La5Ga2Sb in I4/mcm; DFT-r2SCAN; cell volume per atom 30.9 Å³/atom
CaRh2Ga2 in P4/nmm; DFT-r2SCAN; Rh–Ga nearest-neighbor distance 2.46 angstrom; Ca–Rh nearest-neighbor distance 3.16 angstrom
Cr3Ga in Fm-3m; DFT-r2SCAN; free-carrier plasma frequency 1.69 eV; Fermi velocity vF (rms) 3.14 ×10⁵ m/s; interconnect figure of merit ρλ 58.7 ×10⁻¹⁶ Ω m²; transport spin polarization Pt -24 %
Ba2CoMnAl2F14 in C2/c; r2SCAN+U; K0 77 GPa
Ba6PdAgAu2 in R3; DFT-r2SCAN; Fermi-level density of states g(EF) in the presence of SOC 0.66 per eV per atom
CrO(SeO4) in P-1; DFT-r2SCAN; ∂Eg/∂p -21.7 meV/GPa; computed band-gap deformation potential dE_g/d ln V 1.33 eV; computed logarithmic volume derivative of the minimum direct bandgap 1.40 eV; d ln μ/d ln V of the magnetic moment μ 0.14; bulk modulus 61.5 GPa
YNi3Ge2 in C2/m; DFT-r2SCAN; Ni–Ge nearest-neighbor distance 2.29 angstrom; Y–Ge nearest-neighbor distance 2.93 angstrom
TbIr2Si2 in I4/mmm; DFT-r2SCAN; bulk resistivity times mean free path along the axis where the product is largest 20.4 ×10⁻¹⁶ Ω m²
Cu4Ag3 in I4/mmm; DFT-r2SCAN; second-order elastic constant C11 159 GPa; second-order elastic constant C12 102 GPa; second-order elastic constant C13 122 GPa; second-order elastic constant C33 139 GPa; second-order elastic constant C44 62.8 GPa; second-order elastic constant C66 50.4 GPa
RbLi6(BO3)2F in Pnma; DFT-r2SCAN; n(Rb 4p) per atom summed over filled states 6.0; centroid of the occupied Rb 4p PDOS (E_VBM = 0) -9.34 eV; n(B 2p) per atom summed over filled states 1.1; centroid of the occupied B 2p PDOS (E_VBM = 0) -4.06 eV; n(O 2p) per atom summed over filled states 5.2; centroid of the occupied O 2p PDOS (E_VBM = 0) -2.36 eV
TaNbInC in P-6m2; DFT-r2SCAN; n(Ta 5d) per atom summed over filled states 3.9; occupied Ta 5d band centre relative to EF -3.48 eV; n(Nb 4d) per atom summed over filled states 4.1; occupied Nb 4d band centre relative to EF -3.19 eV; n(In 5s) per atom summed over filled states 1.1; occupied In 5s band centre relative to EF -6.24 eV
Sc2HfZr in R3m; DFT-r2SCAN; Hf atomic magnetic moment μ(Hf) 0.14 μ_B; Zr atomic magnetic moment μ(Zr) 0.09 μ_B
Na2BaMnCl8 in P2/m; r2SCAN+U+rVV10; formation energy per atom -1.78 eV/atom
Sc2InAl in P4/mmm; DFT-r2SCAN; unscreened Drude plasma energy 3.65 eV; minimum principal-axis bare plasma energy ħω_p,min 3.56 eV; lowest plasmon excitation energy 13.44 eV; opaque-surface solar absorptance α_sol 46 %; daylight transmission at 10 nm thickness 28 %; hyperbolic bandwidth 0.00 eV
In2GaF5 in I4mm; DFT-r2SCAN; r²SCAN energy gap without spin-orbit interaction 2.80 eV
MgSb2Te4 in R-3m; r2SCAN+rVV10; ∂Eg/∂p -132 meV/GPa; computed band-gap deformation potential dE_g/d ln V 4.09 eV; computed logarithmic volume derivative of the minimum direct bandgap 4.09 eV; bulk modulus 31.0 GPa